First-principles data

## slab model of the tetragonal ZrO2 (101) surface (P42/nmc, free-standing, 6 cation layers), indexed to lattice parameters 3.6, 3.6 and 5.2 Å, clean slab, each 45 Å² surface cell containing 1 O vacancy and 1 Mg on second-cation-layer Zr sites
r2SCAN on r2SCAN+rVV10 geometries results
remark: not checked against measurements
Mg doping energy relative to NaCl-structure MgO as reactant and monoclinic ZrO2 as product: 0.208 eV per Mg
dopant-induced shift in the vacuum-level step ΔE_vac (dopant side minus far side): -0.96 eV